First-principles data

Compound	Space group	Method	Volume [Å^3/atom]
LaP₅	P2₁/m	DFT (r2SCAN)	21.9
TlScMo₂O₈	P3̄m1	DFT (r2SCAN)	18.1